First-principles data

PBE run on GeSi2O6 in C222, uniaxial strain ε = -2% along [001] (remark: doubtful) finished: distance from germanium to the closest atom in its first coordination shell = 1.758 Å, distance from germanium to the furthest atom in its first coordination sphere = 1.758 Å
r2SCAN run on MnSe in R-3m finished: me* = 0.89 m₀